According to HSE06 on r²SCAN geometries, an O atom (bonded to 3 In and 1 Zn; 3.46 Å from the defect) at an O vacancy (charge +2; the missing O was bonded to 1 In and 3 Zn; nearest metals Zn at 1.8 Å, Zn at 2.0 Å, In at 2.7 Å, Zn at 2.7 Å and In at 3.3 Å) in amorphous In-Zn mixed oxide with a molar In-to-Zn ratio of 2:1 (remark: such values missed their lab check; a learned potential made the glass) has a nuclear quadrupole coupling constant C_Q of ¹⁷O of -3.58 MHz.
According to LAK on r²SCAN geometries, an O atom (bonded to 3 Ga at 1.85 to 1.95 Å) in amorphous In-Ga oxide (In:Ga = 1:2) (defect-free, quenched sample 3) (remark: such values missed their lab check; a learned potential made the glass) has a nuclear quadrupole coupling constant C_Q of ¹⁷O of 5.61 MHz.
At the HSE06 on r²SCAN geometries level, an O atom (bonded to 2 In and 1 Ga; 3.42 Å from the defect) at interstitial H (charge -1; as H on metal; nearest metals Ga at 1.9 Å, In at 1.9 Å, Ga at 3.0 Å, Ga at 3.2 Å and Ga at 3.3 Å) in amorphous indium gallium zinc oxide with an atomic ratio of In:Ga:Zn = 2:3:1 (remark: such values missed their lab check; a learned potential made the glass; usually not the lowest form at this charge) shows a nuclear quadrupole coupling constant C_Q of ¹⁷O of 2.98 MHz.
According to HSE06 on r²SCAN geometries, an O atom (bonded to 1 Ga and 2 Zn; 2.59 Å from the defect) at interstitial H (charge -1; as H on metal; nearest metals Ga at 1.7 Å, Zn at 1.7 Å, Ga at 2.6 Å, Zn at 2.9 Å and Zn at 3.3 Å) in amorphous Ga-Zn mixed oxide with a molar Ga-to-Zn ratio of 1:2 (remark: such values missed their lab check; a learned potential made the glass; usually not the lowest form at this charge) has a nuclear quadrupole coupling constant C_Q of ¹⁷O of 5.15 MHz.
According to HSE06 on r²SCAN geometries, an O atom (bonded to 3 Ga; 2.96 Å from the defect) at an O vacancy (charge +2; the missing O was bonded to 2 Ga and 2 Zn; nearest metals Ga at 2.0 Å, Zn at 2.4 Å, Ga at 2.8 Å, Zn at 2.9 Å and Zn at 3.3 Å) in amorphous indium gallium zinc oxide with an atomic ratio of In:Ga:Zn = 1:4:1 (remark: such values missed their lab check; a learned potential made the glass) has a nuclear quadrupole coupling constant C_Q of ¹⁷O of 5.40 MHz.
According to r²SCAN, an O atom (bonded to 3 In and 1 Ga; 3.12 Å from the defect) at interstitial H (charge +1; as a hydroxyl; nearest metals Ga at 2.4 Å, Ga at 2.5 Å, In at 2.6 Å, In at 2.6 Å and In at 2.7 Å) in amorphous In-Ga mixed oxide with a molar In-to-Ga ratio of 1:1 (remark: such values missed their lab check; a learned potential made the glass) has a nuclear quadrupole coupling constant C_Q of ¹⁷O of -3.18 MHz and an electric field gradient asymmetry parameter of 0.64.
At the HSE06 on r²SCAN geometries level, an O atom (bonded to 2 In and 1 Zn; to 3 In and 1 Zn without the defect; 3.63 Å from the defect) at an O vacancy with one H 2.2 Å away (charge -1; as H on metal; the missing O was bonded to 2 In and 1 Zn; the metals nearest to the vacant site are In at 1.6 Å, In at 1.8 Å, Zn at 2.3 Å, In at 3.2 Å and In at 3.3 Å) in amorphous In-Zn oxide (In:Zn = 1:1) (remark: such values missed their lab check; a learned potential made the glass; the structure isn't a minimum in HSE06; it may ionize in a larger cell; metals trap two of the electrons, and in HSE06 such forms are almost never as stable as charge +1; the sign means little, as η is near 1) shows a nuclear quadrupole coupling constant C_Q of ¹⁷O of -3.64 MHz.
According to LAK on r²SCAN geometries, an O atom (bonded to 1 Ga and 3 Zn; 2.74 Å from the defect) at an O vacancy with one H 2.9 Å away (charge -1; as H on metal; the missing O was bonded to 1 Ga and 2 Zn; the metals nearest to the vacant site are Ga at 1.5 Å, Zn at 1.7 Å, Zn at 1.8 Å, Zn at 2.7 Å and Ga at 3.3 Å) in amorphous indium gallium zinc oxide with an atomic ratio of In:Ga:Zn = 1:3:6 (remark: such values missed their lab check; a learned potential made the glass; metals trap two of the electrons, and in HSE06 such forms are almost never as stable as charge +1) has a nuclear quadrupole coupling constant C_Q of ¹⁷O of 2.13 MHz.
According to HSE06 on r²SCAN geometries, an O atom (bonded to 2 In and 1 Ga; 2.99 Å from the defect) at an O vacancy holding one H (charge -1; as H on metal; the missing O was bonded to 4 In; nearest metals In at 1.8 Å, In at 1.9 Å, In at 2.1 Å, In at 2.8 Å and Ga at 3.7 Å) in amorphous indium gallium zinc oxide with an atomic ratio of In:Ga:Zn = 5:1:3 (remark: such values missed their lab check; a learned potential made the glass; it may ionize in a larger cell; metals trap two of the electrons, and in HSE06 such forms are almost never as stable as charge +1) has a nuclear quadrupole coupling constant C_Q of ¹⁷O of 4.89 MHz.
According to r²SCAN, an O atom (bonded to 4 Zn; 3.39 Å from the defect) at interstitial H (charge +1; as a hydroxyl; nearest metals Zn at 2.3 Å, Zn at 2.4 Å, Ga at 2.8 Å, Zn at 3.1 Å and Ga at 3.2 Å) in amorphous indium gallium zinc oxide with an atomic ratio of In:Ga:Zn = 1:1:2 (remark: such values missed their lab check; a learned potential made the glass) has a nuclear quadrupole coupling constant C_Q of ¹⁷O of -2.91 MHz and an electric field gradient asymmetry parameter of 0.88.
At the HSE06 on r²SCAN geometries level, an O atom (bonded to 2 Ga and 1 Zn; to 2 Ga and 2 Zn without the defect; 2.77 Å from the defect) at interstitial H (charge -1; as H on metal; nearest metals Ga at 1.6 Å, Zn at 2.2 Å, Zn at 2.6 Å, Ga at 3.1 Å and Ga at 3.2 Å) in amorphous indium gallium zinc oxide with an atomic ratio of In:Ga:Zn = 1:2:1 (remark: such values missed their lab check; a learned potential made the glass; usually not the lowest form at this charge; includes a lasting rearrangement of the glass) shows a nuclear quadrupole coupling constant C_Q of ¹⁷O of -4.60 MHz.
According to LAK on r²SCAN geometries, an O atom (bonded to 4 In at 2.14 to 2.43 Å) in amorphous In-Zn mixed oxide with a molar In-to-Zn ratio of 5:1 (sample 7, generated by quenching, no defect introduced) (remark: such values missed their lab check; a learned potential made the glass) has a nuclear quadrupole coupling constant C_Q of ¹⁷O of -2.50 MHz.
At the r²SCAN level, an O atom (bonded to 1 In and 3 Zn; 3.11 Å from the defect) at interstitial H (charge -1; as a hydroxyl; nearest metals Zn at 2.2 Å, Zn at 2.4 Å, In at 2.5 Å, Zn at 2.7 Å and In at 2.7 Å) in amorphous indium gallium zinc oxide with an atomic ratio of In:Ga:Zn = 5:1:6 (remark: such values missed their lab check; a learned potential made the glass; it may ionize in a larger cell; metals trap two of the electrons, and in HSE06 such forms are almost never as stable as charge +1; the sign means little, as η is near 1) shows a nuclear quadrupole coupling constant C_Q of ¹⁷O of -3.44 MHz and an electric field gradient asymmetry parameter of 0.92.
According to LAK on r²SCAN geometries, an O atom (bonded to 1 In and 3 Zn; 2.90 Å from the defect) at an O vacancy holding one H (charge -1; as H on metal; the missing O was bonded to 1 In and 3 Zn; nearest metals In at 1.7 Å, Zn at 1.9 Å, Zn at 2.0 Å, Zn at 2.2 Å and Zn at 3.1 Å) in amorphous In-Zn mixed oxide with a molar In-to-Zn ratio of 1:3 (remark: such values missed their lab check; a learned potential made the glass; it may ionize in a larger cell; metals trap two of the electrons, and in HSE06 such forms are almost never as stable as charge +1; the sign means little, as η is near 1) has a nuclear quadrupole coupling constant C_Q of ¹⁷O of -1.16 MHz.
At the HSE06 on r²SCAN geometries level, an O atom (bonded to 1 In and 2 Ga; 3.98 Å from the defect) at interstitial H (charge -1; as a hydroxyl; nearest metals Zn at 2.4 Å, Zn at 2.4 Å, Zn at 2.4 Å, Ga at 2.6 Å and In at 2.7 Å) in amorphous indium gallium zinc oxide with an atomic ratio of In:Ga:Zn = 1:3:2 (remark: such values missed their lab check; a learned potential made the glass; metals trap two of the electrons, and in HSE06 such forms are almost never as stable as charge +1; includes a lasting rearrangement of the glass) shows a nuclear quadrupole coupling constant C_Q of ¹⁷O of 5.12 MHz.
At the LAK on r²SCAN geometries level, an O atom (bonded to 3 In and 1 Zn; to 2 In and 2 Zn without the defect; 2.92 Å from the defect) at an O vacancy with one H 4.2 Å away (charge -1; as H on metal; the missing O was bonded to 2 In, 1 Ga and 1 Zn; the metals nearest to the vacant site are In at 1.6 Å, In at 2.0 Å, Zn at 2.2 Å, Ga at 3.3 Å and Ga at 3.4 Å) in amorphous InGaZnO4 (a-InGaZnO4) (remark: such values missed their lab check; a learned potential made the glass; metals trap two of the electrons, and in HSE06 such forms are almost never as stable as charge +1) shows a nuclear quadrupole coupling constant C_Q of ¹⁷O of -2.24 MHz.
According to LAK on r²SCAN geometries, an O atom (of a hydroxyl; neighbours Ga at 1.93 Å (which has 4 O), In at 2.15 Å (5 O), In at 2.52 Å (6 O); H at 0.996 Å; 1.0 Å from the defect) at an O vacancy holding two H (charge +2; as one H on metal and a hydroxyl; the missing O was bonded to 3 In and 1 Ga; nearest metals In at 2.1 Å, In at 2.2 Å, Ga at 2.4 Å, In at 2.4 Å and Ga at 3.7 Å) in amorphous indium gallium zinc oxide with an atomic ratio of In:Ga:Zn = 3:2:1 (remark: such values missed their lab check; a learned potential made the glass) has a nuclear quadrupole coupling constant C_Q of ¹⁷O of -4.73 MHz and an electric field gradient asymmetry parameter of 0.36.
According to HSE06 on r²SCAN geometries, an O atom (bonded to 3 In and 1 Ga; 3.24 Å from the defect) at an O vacancy holding one H (charge +1; as H on metal; the missing O was bonded to 4 In; nearest metals In at 2.1 Å, In at 2.2 Å, In at 2.6 Å, In at 2.6 Å and In at 3.7 Å) in amorphous indium gallium zinc oxide with an atomic ratio of In:Ga:Zn = 3:1:1 (remark: such values missed their lab check; a learned potential made the glass; the sign means little, as η is near 1) has a nuclear quadrupole coupling constant C_Q of ¹⁷O of -1.79 MHz.
At the LAK on r²SCAN geometries level, an O atom (bonded to 1 Ga and 2 Zn at 1.82 to 2.04 Å) in amorphous Ga-Zn mixed oxide with a molar Ga-to-Zn ratio of 1:1 (sample 7, generated by quenching, no defect introduced) (remark: such values missed their lab check; a learned potential made the glass) shows a nuclear quadrupole coupling constant C_Q of ¹⁷O of 4.92 MHz.
According to HSE06 on r²SCAN geometries, an O atom (bonded to 3 Ga; 3.12 Å from the defect) at an O vacancy with one H 3.9 Å away (charge +1; as H on metal; the missing O was bonded to 3 Ga; the metals nearest to the vacant site are Ga at 1.8 Å, Ga at 2.1 Å, Ga at 2.4 Å, Ga at 2.9 Å and Ga at 3.2 Å) in amorphous Ga-Zn mixed oxide with a molar Ga-to-Zn ratio of 5:1 (remark: such values missed their lab check; a learned potential made the glass) has a nuclear quadrupole coupling constant C_Q of ¹⁷O of 6.00 MHz.
At the LAK on r²SCAN geometries level, an O atom (bonded to 1 In, 2 Ga and 1 Zn; 3.70 Å from the defect) at interstitial H (charge -1; as a hydroxyl; nearest metals Ga at 2.4 Å, Ga at 2.5 Å, In at 2.6 Å, In at 2.7 Å and Zn at 3.2 Å) in amorphous indium gallium zinc oxide with an atomic ratio of In:Ga:Zn = 3:1:2 (remark: such values missed their lab check; a learned potential made the glass; it may ionize in a larger cell; metals trap two of the electrons, and in HSE06 such forms are almost never as stable as charge +1) shows a nuclear quadrupole coupling constant C_Q of ¹⁷O of -2.58 MHz.
At the r²SCAN level, an O atom (bonded to 4 Zn; 3.71 Å from the defect) at interstitial H (charge -1; as a hydroxyl; nearest metals Zn at 2.2 Å, Zn at 2.3 Å, Zn at 2.4 Å, Zn at 2.4 Å and Zn at 2.5 Å) in amorphous In-Zn oxide (In:Zn = 1:5) (remark: such values missed their lab check; a learned potential made the glass; metals trap two of the electrons, and in HSE06 such forms are almost never as stable as charge +1; includes a lasting rearrangement of the glass) shows a nuclear quadrupole coupling constant C_Q of ¹⁷O of 1.85 MHz and an electric field gradient asymmetry parameter of 0.55.
At the HSE06 on r²SCAN geometries level, an O atom (bonded to 1 Ga and 2 Zn; 3.18 Å from the defect) at an O vacancy (charge 0; the missing O was bonded to 1 Ga and 3 Zn; nearest metals Zn at 1.6 Å, Ga at 1.6 Å, Zn at 2.4 Å, Zn at 2.4 Å and Ga at 3.2 Å) in amorphous Ga-Zn mixed oxide with a molar Ga-to-Zn ratio of 1:5 (remark: such values missed their lab check; a learned potential made the glass) shows a nuclear quadrupole coupling constant C_Q of ¹⁷O of 6.21 MHz.
According to HSE06 on r²SCAN geometries, an O atom (bonded to 3 Ga; 2.90 Å from the defect) at interstitial H (charge -1; as H on metal; nearest metals Ga at 1.6 Å, Ga at 2.0 Å, Ga at 3.1 Å, Ga at 3.6 Å and Ga at 3.6 Å) in amorphous Ga2O3 (remark: such values missed their lab check; a learned potential made the glass; usually not the lowest form at this charge) has a nuclear quadrupole coupling constant C_Q of ¹⁷O of 6.18 MHz.
At the r²SCAN with semicore states level, an O atom (bonded to 4 In at 2.16 to 2.21 Å) in amorphous In-Zn mixed oxide with a molar In-to-Zn ratio of 1:2 (sample 3, generated by quenching, no defect introduced) (remark: such values missed their lab check; a learned potential made the glass; the sign means little, as η is near 1) shows a nuclear quadrupole coupling constant C_Q of ¹⁷O of 1.13 MHz.
At the r²SCAN level, an O atom (bonded to 1 In and 2 Ga; 4.00 Å from the defect) at an O vacancy (charge 0; the missing O was bonded to 3 Ga; nearest metals Ga at 1.4 Å, Ga at 1.7 Å, Ga at 2.1 Å, Ga at 3.1 Å and Ga at 3.6 Å) in amorphous In-Ga oxide (In:Ga = 1:5) (remark: such values missed their lab check; a learned potential made the glass) shows a nuclear quadrupole coupling constant C_Q of ¹⁷O of 4.75 MHz and an electric field gradient asymmetry parameter of 0.34.
At the r²SCAN level, an O atom (bonded to 3 Ga; 3.99 Å from the defect) at interstitial H (charge -1; as H on metal; nearest metals Zn at 1.7 Å, Zn at 1.7 Å, Ga at 2.5 Å, Ga at 3.1 Å and Ga at 3.3 Å) in amorphous Ga-Zn mixed oxide with a molar Ga-to-Zn ratio of 2:1 (remark: such values missed their lab check; a learned potential made the glass; usually not the lowest form at this charge; includes a lasting rearrangement of the glass) shows a nuclear quadrupole coupling constant C_Q of ¹⁷O of 5.20 MHz and an electric field gradient asymmetry parameter of 0.76.
At the r²SCAN level, an O atom (neighbours In at 2.12 Å (which has 5 O), In at 2.22 Å (6 O), In at 2.26 Å (6 O), In at 2.26 Å (6 O); 2.33 Å from the defect) at an O vacancy (charge +2; the missing O was bonded to 2 In and 1 Ga; nearest metals Ga at 2.3 Å, In at 2.5 Å, In at 2.5 Å, Ga at 2.6 Å and In at 2.9 Å) in amorphous In-Ga mixed oxide with a molar In-to-Ga ratio of 3:1 (remark: such values missed their lab check; a learned potential made the glass) shows a nuclear quadrupole coupling constant C_Q of ¹⁷O of -1.37 MHz and an electric field gradient asymmetry parameter of 0.52.
According to LAK on r²SCAN geometries, an O atom (bonded to 2 In and 1 Ga; 3.48 Å from the defect) at an O vacancy holding one H (charge +1; as H on metal; the missing O was bonded to 2 In and 1 Ga; nearest metals Ga at 2.0 Å, In at 2.1 Å, In at 2.2 Å, In at 3.4 Å and In at 3.6 Å) in amorphous In-Ga mixed oxide with a molar In-to-Ga ratio of 2:1 (remark: such values missed their lab check; a learned potential made the glass; includes a lasting rearrangement of the glass) has a nuclear quadrupole coupling constant C_Q of ¹⁷O of 4.30 MHz.
According to HSE06 on r²SCAN geometries, an O atom (bonded to 2 In and 2 Zn; 2.84 Å from the defect) at an O vacancy holding one H (charge -1; as H on metal; the missing O was bonded to 1 Ga and 3 Zn; nearest metals Ga at 1.8 Å, Zn at 1.9 Å, Zn at 2.5 Å, Zn at 2.9 Å and Zn at 3.3 Å) in amorphous indium gallium zinc oxide with an atomic ratio of In:Ga:Zn = 2:1:3 (remark: such values missed their lab check; a learned potential made the glass; it may ionize in a larger cell; metals trap two of the electrons, and in HSE06 such forms are almost never as stable as charge +1) has a nuclear quadrupole coupling constant C_Q of ¹⁷O of -2.57 MHz.
At the HSE06 on r²SCAN geometries level, an O atom (neighbours Zn at 1.97 Å (which has 3 O), Zn at 1.99 Å (4 O), In at 2.12 Å (6 O), Zn at 2.15 Å (4 O); H at 2.24 Å; 2.04 Å from the defect) at an O vacancy with one H 4.2 Å away (charge -1; as H on metal; the missing O was bonded to 4 Zn; the metals nearest to the vacant site are Zn at 1.5 Å, Zn at 1.7 Å, In at 2.1 Å, Zn at 2.7 Å and Zn at 3.3 Å) in amorphous In-Ga-Zn oxide (In:Ga:Zn = 1:1:4) (remark: such values missed their lab check; a learned potential made the glass; it may ionize in a larger cell; metals trap two of the electrons, and in HSE06 such forms are almost never as stable as charge +1) shows a nuclear quadrupole coupling constant C_Q of ¹⁷O of 2.04 MHz and an electric field gradient asymmetry parameter of 0.71.